Simulation summary

We ran LDA on GaAg3P2O8 (No. 12) (remark: doubtful: it includes the strain energy of another functional's geometry) and found that its heat of formation is -1.76 eV/atom. Experimentally, unstrained Zr2Si (C16, I4/mcm) has a density of 6 g/cm³. Experimentally, unstrained Zr2Si (tetragonal, I4/mcm) has a = 6.612 Å. We ran r²SCAN on Zr2Si (dizirconium silicide) (No. 140) (+1.6% biaxial strain in the (001) plane) and found that its cell length a is 6.734 Å, its cell parameter along the c axis is 5.250 Å, its mass density is 5.873 g/cm3, its mean nearest-neighbour distance is 2.780 Å, its distance from silicon to the closest atom in its first coordination shell is 2.625 Å and its longest Si bond length in the first coordination shell is 2.857 Å. We ran GGA-PBEsol on Sc3Sb2Se (P-3m1) and found that its in-plane ρλ product is 19.66 10⁻¹⁶ Ω m², its ρλ along the c-axis is 41.58 10⁻¹⁶ Ω m², its ν (Hill average) is 0.259, its polycrystalline P-wave velocity is 4.934 km/s, its transverse sound velocity v_t of the polycrystalline aggregate is 2.815 km/s and its θ_D from elastic constants is 328.6 K. We ran MACE-MPA-0 (machine-learned potential) on InBa5 (No. 123) (+2.4% biaxial strain in the (100) plane) and found that its lowest q = 0 optical phonon frequency ν_opt (minus sign if imaginary) is 24.22 cm-1. We ran GGA-PBEsol on MgMnNi2C (P4/mmm) (remark: not the ground state) and found that its lowest q = 0 optical phonon frequency ν_opt (minus sign if imaginary) is 126.2 cm-1. When stannite-type silver zinc tin sulfide is calculated with PET-OMAD-S (machine-learned potential) (remark: without LO-TO splitting), the ω_max(Γ) is 329 cm-1. When SnSiO4 (I41/a) is calculated with r²SCAN, the lowest q = 0 optical phonon frequency ν_opt (minus sign if imaginary) is 138.1 cm-1, the average ε_∞ is 4.006, the n_∞ (orientational average) is 2.002 and the extraordinary minus ordinary refractive index is 0.010. We ran GGA-PBEsol on Ag5Ni (No. 65) (+0.75% biaxial strain in the (001) plane) and found that its V/N is 15.6 A^3/atom.